Computed values

[r2SCAN on HSE06 geometries] monoclinic ZrO2, substitutional La on the Zr site next to substitutional Nb on the Zr site, charge +1, spin 1/2, about C1 symmetry, nucleus: Zr with 7 O at 2.03 to 2.26 Å, 2.26 Å from the atom with the most spin (remark: a lower, rearranged state exists; the isotropic part lacks core polarization; in a test radical the isotropic part was over 25% off the all-electron value): b(⁹¹Zr) (axial hf coupling, A∥ = a + 2b) = 0.24 MHz
[PBEsol on HSE06 geometries] HfZrO4 (Pc), Al on Zr's site next to W on Hf's site, polar orthorhombic phase, Hf and Zr in alternate (001) planes, charge +2, spin 1/2, about C1 symmetry, nucleus: Zr with 7 O at 2.06 to 2.30 Å, 3.64 Å from the atom with the most spin (remark: the isotropic part lacks core polarization): b(⁹¹Zr) (axial hf coupling, A∥ = a + 2b) = -0.30 MHz